Simulation summary

rutile-type ZrO<sub>2</sub> (100), 9.7 Å thin film / HSE06 / computed electronic band gap: 5.69 eV [measured: bulk ZrO2 (monoclinic, P21/c): band gap 5.83 eV (direct)]
PbCd<sub>5</sub>Se<sub>5</sub>Te (space group No. 8) / PBEsol / cell length a: 14.94 Å / lattice constant b: 4.406 Å / c: 12.62 Å / calculated density: 5.945 g cm⁻³ / average nearest-neighbour interatomic distance: 2.667 Å / conventional unit cell angle β: 119.8 deg
TaWMo (space group Fmm2), (100) surface, 4.8 Å film / revPBE / electron work function: 3.32 eV
CuInP<sub>2</sub>Se<sub>6</sub> (space group No. 163), 2D sheet, number of layers: 1 / PBE+D3 / CBM depth below vacuum: 4.38 eV
In<sub>3</sub>Al<sub>2</sub>BN<sub>6</sub> (space group No. 157) / PW91 / directionally averaged hole effective mass (harmonic mean): 0.354 m0
Sr4Se3S (space group Pm-3m), neutral S vacancy, 32-atom cell, from the pure elements / PBEsol (remark: doubtful: it includes the strain energy of another functional's geometry) / formation energy: 4.70 eV
NbVC (space group No. 156), neutral point defect v<sub>Nb</sub>, 27-site supercell, all Δμ = 0 relative to the elemental phases / PBEsol / formation energy: 4.52 eV
wurtzite CuCl (11-20) (space group No. 186), 3.8 Å thin film / PBE / average nearest-neighbour interatomic distance: 2.225 Å / film thickness measured between the outermost atomic centers: 2.143 Å / minimum interatomic distance: 2.225 Å
WO3 (space group P4/nmm), F substituting for O (next to 1 W), under -0.8% of biaxial strain in the (001) plane, 1 in 24 / LDA / ΔE<sub>sub</sub>: -0.98 eV
Al<sub>6</sub>As<sub>5</sub>P (space group No. 8) / PBE / cell volume per atom: 23.0 Å3/atom
InScNP (11-20) (space group No. 160), 7.5 Å thin film / PBE (remark: doubtful: it includes the strain energy of another functional's geometry) / surface energy σ: 0.52 J/m2
Zn<sub>6</sub>Se<sub>2</sub>STe<sub>3</sub> (space group No. 157) / PBE / calculated density: 5.158 g cm⁻³ / average nearest-neighbour interatomic distance: 2.483 Å / cell length a: 7.234 Å / c: 6.857 Å / mean Se–neighbor distance (4 nearest neighbors): 2.540 Å / mean S–neighbor distance (4 nearest neighbors): 2.418 Å
Hf2ZrSe6, Ta substituting for Hf in a sheet, 16.7% Ta / PBEsol / electron work function: 5.21 eV
AgAu<sub>4</sub>CuSn<sub>6</sub> (space group No. 146) / PET-OMAD-S (machine-learned potential) / bulk elastic modulus: 82 GPa
α-Ge (111), H-passivated thin film, t = 19.7 Å / MACE-MPA-0 (machine-learned potential) / excess energy per unit surface area vs. the bulk and free H<sub>2</sub> molecules: 0.289 J/m2
Cd<sub>2</sub>Hg<sub>2</sub>ZnTe<sub>5</sub> (11-20) (space group No. 160), 4.6 Å thin film / PBE / CBM depth below vacuum: 3.64 eV
CdInGaS<sub>4</sub> (space group No. 40) / r²SCAN / formation energy from the elements: -0.80 eV atom⁻¹
Sr2ZrTiO6 (space group I4/m), (100) surface, 5.6 Å film / PBE+U / CBM depth below vacuum: 1.14 eV
ordered Hf<sub>0.5</sub>Zr<sub>0.5</sub>O<sub>2</sub> (space group No. 7) / PBE / cell length a: 5.079 Å / lattice constant b: 5.297 Å / c: 5.108 Å / calculated density: 8.065 g cm⁻³ / average nearest-neighbour interatomic distance: 2.077 Å / conventional unit cell angle β: 90.22 deg
Pb<sub>6</sub>S<sub>3</sub>SeTe<sub>2</sub> (space group No. 10) / PET-OMat-S (machine-learned potential) (remark: without LO-TO splitting) / top zone-centre optical mode: 177 cm-1
YF3 (space group Pnma), (010) surface, 3.5 Å film / SevenNet-l3i5+D3(BJ) (machine-learned potential) / surface energy σ: 0.59 J/m2
rutile-type RuO<sub>2</sub>, point defect N<sub>O</sub>, 1 of 16 replaced / r²SCAN / N(E) within ~0.4 eV of E<sub>F</sub>: 0.566 states/eV per atom
Si<sub>2</sub>CGe (11-20) (space group No. 156), 8.6 Å thin film / PBE / N(E) within ~0.2 eV of E<sub>F</sub>: 0.169 states/eV per atom
ordered Sn<sub>0.875</sub>Ge<sub>0.125</sub> (space group No. 215) / GFN1-xTB (tight binding) / modulus of rigidity (Hill average): 16.56 GPa / modulus of elasticity (Hill average): 45.54 GPa / mixing energy relative to Sn and Ge in the Fd-3m structure: -123.5 meV per atom / ν<sub>VRH</sub>: 0.375 / Vickers hardness (empirical model): 2.501 GPa / v<sub>L</sub> (polycrystal): 3.794 km s⁻¹